Calculated properties

α-cristobalite SiO2(101) with a single-silanol surface concentration of 4.9 × 10¹⁴ cm⁻², reaction O-AlBr2* + NH3 → O-AlBr(NH2)* + HBr (co-reactant's ligand exchange; following O-H* + AlBr3 → O-AlBr2* + HBr; the grafted Al is bonded to one O and one OH of the surface), cell area 1.63 nm² by HSE06-D3(BJ)//r²SCAN+rVV10 (remark: not checked against measurements; includes a rearrangement of the surface) => adsorption energy before reaction (negative if bound) -1.25 eV
hydroxylated m-ZrO2(-111) surface with 2.3 nm⁻² terminal OH, 2.3 nm⁻² bridging OH and 2.3 nm⁻² H2O, reaction O-H* + AlCl3 → O-AlCl2* + HCl (first ligand exchange), cell area 1.33 nm² by rev-vdW-DF2//r²SCAN+rVV10 (remark: not checked against measurements; includes a rearrangement of the surface) => adsorption energy before reaction (negative if bound) -3.04 eV
amorphous Si2N2O with 1.7 NH2, 3.4 OH and 3.4 NH per nm², etch step (*NH)2(*O)Si(OH) + HF(g) → (*NH)2SiF(OH) + *OH (HF breaking the Si-O back bond, with a neighbouring group of the surface as the proton's relay), at the Si that starts bonded to O at 1.62, O at 1.66, N at 1.70 and N at 1.73 Å, whose 1.66 Å bond breaks, 1.18 nm² cell by r²SCAN+rVV10 (remark: not checked against measurements; one patch of a glass that a learned potential made; one site of one small amorphous model; the surface is metastable, as it has a lower form) => adsorption energy before reaction (negative if bound) -0.87 eV
Si(100)-(2×1), with one Cl on each dimer atom, etch step Cl2(g) → Cl (held as an anion, near the surface but with no covalent bond to it) + Cl (on the site's own Si and its neighbour Ge), with the surface's Si-Ge parted (the first reaction of Cl2 near the Si-Ge back bond of (*Ge)2(*GeCl)SiCl; Ge in place of three of the site's Si neighbours), 1.18 nm² cell by rev-vdW-DF2//r²SCAN+rVV10 (remark: not checked against measurements) => adsorption energy before reaction (negative if bound) -0.21 eV, reaction energy (from the separated reactants to the product) -0.18 eV
chlorinated α-Al2O3(0001) bearing 5.1 nm⁻² terminal Cl and 5.1 nm⁻² bridging OH, reaction O-H* + HfCl4 → O-HfCl3* + HCl (first ligand exchange), cell area 1.37 nm² by HSE06-D3(BJ)//r²SCAN+rVV10 (remark: not checked against measurements) => adsorption energy before reaction (negative if bound) -0.49 eV, reaction energy (from the separated reactants to the separated products) 1.14 eV, reaction energy (from the separated reactants to the separated products, at the best site found) 0.68 eV, reaction energy (from the separated reactants to the adsorbed products, before desorption) 1.37 eV
β-Si3N4(0001) with 6.0 NH2 and 6.0 NH per nm², etch step (*N)2(*NH)SiH + HF(g) → (*N)2(*NH)SiF + H2(g) (HF replacing H), 1.50 nm² cell by HSE06-D3(BJ)//r²SCAN+rVV10 with a ωB97M-V cluster correction (remark: not checked against measurements) => adsorption energy before reaction (negative if bound) -0.74 eV
clean (10-10)-oriented AlN surface, reaction SiH4(g) → SiH3* + H* (dissociative adsorption; SiH3 goes to the Al atom and H to the N atom) at two top atoms that face each other across a trough (bare Al and bare N), 1.23 nm² supercell by ωB97M-V//r²SCAN+rVV10 (remark: not checked against measurements) => adsorption energy before reaction (negative if bound) -0.57 eV, reaction energy (from the separated reactants to the product) -1.54 eV
hydroxylated wurtzite-structure ZnO(10-10) slab with 3.0 on-top OH, 3.0 bridging OH and 3.0 H2O per nm², reaction O-H* + AlMe2(OiPr) → O-AlMe(OiPr)* + CH4 (first ligand exchange), 1.34 nm² supercell by ωB97M-V//r²SCAN+rVV10 (remark: not checked against measurements) => adsorption energy before reaction (negative if bound) -2.16 eV, reaction energy (from the separated reactants to the separated products) -1.82 eV, reaction energy (from the separated reactants to the separated products, at the best site found) -3.45 eV, reaction energy (from the separated reactants to the adsorbed products, before desorption) -2.11 eV, desorption energy of the gaseous product 0.29 eV
otherwise adsorbate-free GaN(10-10) surface, reaction SiH4(g) + NH2* → NH(SiH3)* + H2(g) (exchange with a surface group; the molecule's Si atom gives one of its own H atoms to the leaving group, and takes the surface's) at a surface Ga atom, H adsorbed on a neighbouring N atom, 1.32 nm² slab cell by r²SCAN+rVV10 (remark: not checked against measurements; the reference surface relaxed to a lower form; the surface rearranged as it relaxed) => adsorption energy before reaction (negative if bound) -0.56 eV
fluorinated In2O3(111) surface of the bixbyite phase at a F coverage of 3.4 nm⁻², ligand transfer F* + Al(CH3)3 → CH3* + AlF(CH3)2, which hands CH3 to a top In atom (originally bonded to 3 O and 3 F; already with 2 CH3 in place of as many F; already 2.7 Å from its original site), 1.78 nm² supercell by HSE06-D3(BJ)//r²SCAN+rVV10 (remark: not checked against measurements; the reagent may bind far more strongly at the surface's O) => adsorption energy before reaction (negative if bound) -2.01 eV
hydrogen-passivated (2×1) reconstruction of the germanium (001) surface, outside the reaction site, reaction Ga(C2H5)3(g) → Ga(C2H5)2* + C2H5* (dissociative adsorption) at the two atoms of one dimer (bare Ge and bare Ge), 2.56 nm² supercell by RPBE//r²SCAN+rVV10 (remark: not checked against measurements) => adsorption energy before reaction (negative if bound) 0.37 eV, reaction energy (from the separated reactants to the product) -1.01 eV
adsorbate-free GaAs(111)A in its (2×2) phase, reaction GaCl3(g) → GaCl2* + Cl* (dissociative adsorption; GaCl2 goes to the As atom and Cl to the Ga atom) at two bonded surface atoms (bare Ga and bare As), 1.66 nm² supercell by r²SCAN+rVV10 (remark: not checked against measurements) => adsorption energy before reaction (negative if bound) -1.82 eV, reaction energy (from the separated reactants to the product, at the best site found) 0.07 eV